DFT results

compound  space group  system  theory  remark  highest optical phonon frequency at Γ [1/cm]
AuCaSb  P6_3mc, hexagonal  +2.4% uniaxial strain along [1-100]  PET-OMat-S (machine-learned potential)  without LO-TO splitting  195
Ag2CaBaAs2  P-3m1, trigonal  -2% biaxial strain in the (11-20) plane  DFT-PBEsol  without LO-TO splitting  207